DFT results

- GaAs, Ir(i) defect, charge +2, spin 1/2, about Cs symmetry, nucleus: As with 1 Ir at 2.44 Å and 3 Ga at 2.48 Å, 2.44 Å from the atom with the most spin: PBEsol on HSE06 geometries ⁷⁵As NQCC 18.5 MHz, atomic spin population (Voronoi partitioning) 0.118 electrons